PET-OMat-S (machine-learned potential) predicts that Cr3WSb8 (P422) (-2.4% biaxial strain in the (110) plane) has a lowest zone-centre optic mode frequency (negative when imaginary) of 62.19 cm-1.
PET-OMAD-S (machine-learned potential) predicts that Ba2AgO2I (R-3m, no. 166) has a lowest zone-centre optic mode frequency (negative when imaginary) of 39.78 cm-1, a direction-averaged lattice contribution to the thermal conductivity at 300 K of 2.546 W/m-K, a lattice thermal conductivity perpendicular to the c axis at 300 K of 2.688 W/m-K, a lattice thermal conductivity in the c direction at 300 K of 2.261 W/m-K and a lattice thermal conductivity (κ_xx + κ_yy + κ_zz)/3 at 300 K with one isotope per element of 2.552 W/m-K.